Computed values

Crystal	Case	Theory	Remark	Result
amorphous Al2O3 bearing 7.2 OH groups per square nanometer	surface O atom (bonded to H and 2 Al, and to Hf of the adsorbate; donating an H bond to O; 1.3 Å below the adsorbate-free surface's top heavy atom) beside intact adsorbed HfI4, adsorbed at an areal density of 0.90/nm²	r2SCAN+rVV10	one small patch, and a learned potential made the glass; the surface is metastable, as it has a lower form; a bond of the surface opens	internuclear distance of the oxygen-hydrogen bond 1.00 Å; min. O-Al bond distance 1.89 Å; longest O-Al bond distance 1.92 Å; distance from surface O to the bonded Hf atom of the adsorbate 2.42 Å; r(H···O) as hydrogen-bond donor 1.77 Å
α-cristobalite SiO2(101) surface with 4.9 single silanol groups per nm²	surface O atom (bonded to H, and to C of the adsorbate; accepting an H bond from O, donating an H bond to O; 1.0 Å above the adsorbate-free surface's top heavy atom) beside reacted C2H2 (turned into C2H3O (with OH from the slab, on Si)), adsorbed at an areal density of 0.61/nm²	r2SCAN+rVV10	other products may be lower	internuclear distance of the oxygen-hydrogen bond 0.98 Å; distance from surface O to the bonded C atom of the adsorbate 1.36 Å; r(H···O) as hydrogen-bond donor 1.81 Å; H···acceptor distance of the hydrogen bond accepted from O 1.83 Å
clean monoclinic HfO2(-111) surface	O atom (in HO2; bonded to H and O, and to Hf of the surface) of reacted H2O2 (split into HO2 (on Hf) and H (on O)), adsorbed at an areal density of 0.76/nm²	r2SCAN+rVV10	other products may be lower	internuclear distance of the oxygen-hydrogen bond 0.98 Å; O-O bond distance 1.48 Å; O(adsorbate)-Hf(surface) bond distance 2.34 Å; vertical distance above the highest heavy atom of the adsorbate-free surface 1.0 Å
bare Pnma-NiSi(010) (shortest cell edge along b)	O atom (bonded to H and C, and to Si of the surface) of intact adsorbed EtOH, adsorbed at an areal density of 0.89/nm²	r2SCAN+rVV10	the thin slab distorts; the surface is metastable, as it has a lower form	internuclear distance of the oxygen-hydrogen bond 1.01 Å; internuclear distance of the oxygen-carbon bond 1.48 Å; O(adsorbate)-Si(surface) bond distance 1.85 Å; vertical distance above the highest heavy atom of the adsorbate-free surface 1.6 Å